First-principles data

gaseous YCl2(NiPr2), name: dichloro(diisopropylamido)yttrium
functional: ωB97M-V without VV10//ωB97X-D3(BJ)
dipole moment μ: 4.30 D

gaseous SiBrI3
functional: ωB97X-D3(BJ)
μ: 0.36 D

gaseous In2(C12H26N2O2)2(Me)2 (C12H26N2O2 has SMILES CN(C)CCN(CC(C)(C)[O-])CC(C)(C)[O-]), from the crystal with space group P21/c, Z = 2 per primitive cell, hypothetical packing taken from the Al analogue
functional: rev-vdW-DF2
μ: 0.77 D
average indium–oxygen bond length: 2.152 Å
average indium–carbon bond length: 2.166 Å
average indium–nitrogen bond length: 2.503 Å

gaseous SiF3NH2
functional: ωB97X-D3(BJ)
μ: 2.86 D

gaseous ScH(NMe2)2, name: bis(dimethylamido)hydridoscandium
functional: ωB97M-V without VV10//ωB97X-D3(BJ)
dipole moment μ: 1.87 D

gaseous WO(GeH2Cl)Cl3
functional: ωB97X-D3(BJ)
μ: 1.52 D

gaseous RhH(C2H4)2(acac)(CH3), acac: acetylacetonate
functional: ωB97X-D3(BJ)
remark: a species has a lower, rearranged form
μ: 1.68 D

gaseous Pt(SiHCl2)(acac), acac: acetylacetonate
functional: ωB97X-D3(BJ)
μ: 2.97 D

gaseous triplet Ru(cymene)(SiH3)2, cymene: p-cymene
functional: ωB97X-D3(BJ)
remark: a species has a lower, rearranged form; a species is a high-lying triplet, not what would really form
μ: 6.73 D

gaseous NbH2(HCOO)Cp2
functional: ωB97X-D3(BJ)
μ: 3.92 D

gaseous In(CH3O)2Cl
functional: ωB97X-D3(BJ)
μ: 0.31 D

gaseous Co(SiCl3)(acac), acac: acetylacetonate
functional: ωB97X-D3(BJ)
μ: 7.72 D

gaseous Y(C17H29)(C8H8), derived from the crystal (space group P21/c, 4 formula units per primitive cell)
functional: rev-vdW-DF2
μ: 2.05 D
average yttrium–carbon bond length: 2.578 Å

gaseous CoCpF
functional: ωB97X-D3(BJ)
μ: 3.52 D

gaseous BF2CH3
functional: ωB97X-D3(BJ)
μ: 1.74 D

gaseous Y(OH)(OEt)2, name: diethoxo(hydroxo)yttrium
functional: ωB97M-V without VV10//ωB97X-D3(BJ)
dipole moment μ: 0.22 D

gaseous NiHF(CO)3
functional: ωB97X-D3(BJ)
μ: 3.61 D

gaseous Ti(CH3)Cl2I
functional: ωB97X-D3(BJ)
μ: 1.67 D

gaseous Mo(CH2CHCH2)3(NH2NH)
functional: ωB97X-D3(BJ)
μ: 2.26 D

gaseous Pt(OH)2F4
functional: ωB97X-D3(BJ)
μ: 3.23 D

gaseous PH2(hmds), name: (bis(trimethylsilyl)amino)phosphine
functional: ωB97M-V without VV10//ωB97X-D3(BJ)
dipole moment μ: 1.01 D

gaseous Ta(CH3O)3Cl2
functional: ωB97X-D3(BJ)
μ: 1.98 D

gaseous Zr(C16H29Si)(C7H7) (C16H29Si has SMILES Cc1c(C(C)C)c(C(C)C)c(C)[c-]1[Si](C)(C)C, C7H7 has SMILES C1=CC=C[CH-]C=C1), from the crystal with space group Cmce, 4 formula units per primitive cell
functional: rev-vdW-DF2
μ: 2.92 D
average zirconium–carbon bond length: 2.419 Å

an isolated pair of neutral Lu and Pb atoms, lowest electronic state found, positive if the Pb end is positive
functional: scalar-relativistic r2SCAN
dipole at 1 Å internuclear separation: -6.22 D
dipole at 1.1 Å internuclear separation: -6.60 D
dipole at 1.2 Å internuclear separation: -6.89 D
dipole at 1.3 Å internuclear separation: -4.10 D
dipole at 1.4 Å internuclear separation: -4.19 D
dipole at 1.5 Å internuclear separation: -4.06 D

gaseous Hf(NH2)3I
functional: ωB97X-D3(BJ)
μ: 3.15 D

gaseous Ta((CH3)3CNH)((CH3)3CN)(N(CH3)2)2
functional: ωB97X-D3(BJ)
μ: 1.51 D

gaseous In(CH3CH2O)
functional: ωB97X-D3(BJ)
μ: 1.59 D

gaseous Ta(SiH3)(CO)4
functional: ωB97X-D3(BJ)
μ: 3.43 D

gaseous Nb(OH)4Cl
functional: ωB97X-D3(BJ)
μ: 1.23 D

gaseous Ti(CH3)Cp2I
functional: ωB97X-D3(BJ)
μ: 4.71 D

gaseous CrO2(SiCl3)Cl
functional: ωB97X-D3(BJ)
remark: a species has a lower, rearranged form
μ: 0.92 D

gaseous Sb(NHMe)3, name: tris(methylamido)antimony
functional: ωB97M-V without VV10//ωB97X-D3(BJ)
dipole moment μ: 0.57 D